Calculated properties

RPBE//rev-vdW-DF2 run on HCHO(ads) → CH2(ads) + O(ads) on MeCp-covered Rh(111) (1.9 MeCp/nm²), A = 1.57 nm² (remark: not checked against measurements) finished: reaction energy (each species adsorbed separately) = -0.23 eV
HSE06 run on zinc blende gallium arsenide, Mo(Ga) defect, net magnetization 1 μB (q = 0), 0 μB (q = -1) (remark: the spin is unsure) finished: transition level above valence band (0/-1) = 1.24 eV, transition level below conduction band (0/-1) = 0.11 eV [lab value: GaAs (F-43m): defect level below the conduction band = 0.806 eV (for Mo, acceptor, substitutional, Ga site uncertain, luminescence)]
r2SCAN+rVV10 run on a-SiO2 terminated by OH at an areal density of 4.1 nm⁻², band of the C-C stretch of CH bonded to two C and Ru (the lower in wavenumber of 2 such; one mode per cell) at the reacting site before the step O-H* + O-Ru(C5H5)* → (O)2Ru* + CpH (earlier: RuCp2 binds at O-H and loses Cp as CpH), simulation cell of 1.5 nm² (remark: such values missed their lab check in r2SCAN+rVV10; one small patch, and a learned potential made the glass) finished: harmonic wavenumber = 1120 cm-1, harmonic wavenumber with D in place of H = 1062 cm-1
PBEsol on HSE06 geometries run on monoclinic HfO2 (P21/c), Ca on Hf's site next to Ta on Hf's site, charge 0, spin 1/2, about C1 symmetry, nucleus: Hf with 7 O at 2.02 to 2.36 Å, 2.04 Å from the atom with the most spin (remark: this charge is never the stable one; the isotropic part lacks core polarization) finished: isotropic ¹⁷⁷Hf hyperfine coupling a = -17.9 MHz, axial ¹⁷⁷Hf hyperfine coupling b (A∥ = a + 2b) = -0.92 MHz
r²SCAN run on hexagonal MoP (molybdenum phosphide) (P-6m2), free-standing 1.13 nm thick (11-20) film, slab of 7 atomic layers, ordered Cl adlayer (5.6 atoms/nm²) on the top surface (remark: this method missed its lab check on elements' work functions; magnetic here, unlike the bulk, perhaps spuriously) finished: work function (mean of the top and bottom faces) = 4.73 eV
G0W0@ωB97X-D3(BJ)//ωB97X-D3(BJ) run on gaseous AlMe(acac), name: (acetylacetonato)(methyl)aluminium (remark: not checked against measurements) finished: binding energy of occupied level 1 (counted from the highest, with levels of like energy grouped) = 6.4 eV, binding energy of occupied level 2 (counted from the highest, with levels of like energy grouped) = 9.5 eV, binding energy of occupied level 3 (counted from the highest, with levels of like energy grouped) = 10.2 eV, binding energy of occupied level 4 (counted from the highest, with levels of like energy grouped) = 10.6 eV, binding energy of occupied level 5 (counted from the highest, with levels of like energy grouped) = 10.8 eV, binding energy of occupied level 6 (counted from the highest, with levels of like energy grouped) = 12.4 eV
harmonic transition-state theory on rev-vdW-DF2 run on decomposition of adsorbed Ti(NH2)(HI)I2 to adsorbed Ti(NH2)I2 and adsorbed HI on N/Ti-terminated TiN(100) (remark: this method missed its lab check on barriers; no saddle was found on the path) finished: log10 of the backward rate constant in s⁻¹ (300 °C, per site at unit coverages) = 13.1
GGA-PBEsol run on one adsorbed Ga atom on an Ta(110) substrate (remark: the same calculation in r2SCAN+rVV10 missed its lab check on metal adatoms) finished: adsorption energy from the free atom (negative if bound) = -3.625 eV
r²SCAN run on amorphous InGaO_x (In/Ga = 1/1), In atom (bonded to 6 O; 3.68 Å from the defect) at an O vacancy holding one H (charge +1; as H on metal; the missing O was bonded to 1 In and 2 Ga; nearest metals Ga at 1.6 Å, In at 2.1 Å, Ga at 2.1 Å, In at 3.5 Å and Ga at 3.7 Å) (remark: such values missed their lab check, which had only other elements; a learned potential made the glass) finished: quadrupole coupling C_Q of ¹¹⁵In = -202 MHz, field-gradient asymmetry η = 0.34
PBEsol with a finer k-mesh on r2SCAN+rVV10 geometries run on a shorted capacitor of tetragonal (P4mm) PbZr0.5Ti0.5O3 (001) between LaO-ended LaNiO3(001) electrodes, 17 cation planes thick, ending in (Zr,Ti)O2, ordered alloy, cubic perovskite LaNiO3 strained to fit the film, abrupt single-domain model (remark: the same calculation in r2SCAN+rVV10 missed its lab check; the electrode is strained by up to 5.1%; sensitive to spin; carriers spilled into the film in r2SCAN+rVV10, so barriers and fields reflect a pinned band edge, not the interface; includes any change in the interface's bonding) finished: change in the electron barrier on polarization switching (pointing away from the electrode minus toward it) = 1.64 eV
r²SCAN run on AlN (wurtzite), Be content 16.7% and Si content 16.7% of cation sites, zero pressure, single Al32Be8Si8N48 SQS realization, uniform (no nucleation or domain walls) switching through the layered hexagonal structure (remark: the same calculation in r2SCAN+rVV10 missed its lab check; real films switch at far lower fields) finished: intrinsic coercive field from the path's steepest slope (forward) = 36.1 MV/cm, intrinsic coercive field from the path's steepest slope (backward) = 36.7 MV/cm
HISS + one-dimensional multiphonon theory with HSE06 coupling run on zinc blende gallium phosphide (F-43m), vanadium at the Ga position, net magnetization 2 μB (q = 0), 3 μB (q = -1) (remark: from an extrapolated curve; other routes probably dominate; such values missed their lab check badly, and real capture can be far faster) finished: direct multiphonon capture cross-section at 300 K (electron capture at charge 0) = 4.4e-22 cm²
r2SCAN on HSE06 geometries run on monoclinic InGaZnO4 (IGZO) (P2/m), W(In)–V(Zn) complex, Ga and Zn ordered in rows, charge 0, spin 1/2, on the In site with 6 O at a mean 2.19 Å, about C1 symmetry, nucleus: W with 7 O at 1.87 to 2.60 Å, part of the defect and with the most spin (remark: transition-metal guests' couplings missed their lab check; sensitive to the k-mesh; the orbital term is left out, and may be large; the isotropic part lacks core polarization; in a test radical the isotropic part was over 25% off the all-electron value) finished: axial ¹⁸³W hyperfine coupling b (A∥ = a + 2b) = -29.1 MHz
HSE06 run on beta-Ga2O3 (C2/m), Zn on Ga's site next to Zn on Ga's site, charge -1, spin 1/2, on the Ga site with 4 O at a mean 1.84 Å and the Ga site with 4 O at a mean 1.84 Å, about Cs symmetry, nucleus: Ga with 6 O at 1.89 to 2.11 Å, 3.54 Å from the atom with the most spin (remark: the isotropic part lacks core polarization) finished: principal ⁶⁹Ga hyperfine value (smallest in size) = -3.17 MHz, principal ⁶⁹Ga hyperfine value (middle in size) = -4.41 MHz, principal ⁶⁹Ga hyperfine value (largest in size) = -4.45 MHz
ωB97X-D3(BJ) run on reactant-complex minimum on the gas-phase potential energy surface for the protolysis TiI4 + CH3C(O)OH → Ti(CH3C(O)O)I3 + HI, S = 0 finished: entropy at 298 K and 1 bar relative to the separated reactants = -142.0 J/(mol K), total Hirshfeld charge on the first reactant's atoms = -0.21 e
rev-vdW-DF2 run on HCOOH* dissociation to HCO* + OH* on Ru(0001) with 1.3 chd/nm² preadsorbed, 1.59 nm² cell, chd: 1,3-cyclohexadiene (remark: this method missed its lab check on clean surfaces' barriers; the search may have missed a lower arrangement of the layer; any barrier to entering the layer is left out) finished: energy of the transition state relative to the gas-phase reactant = -0.61 eV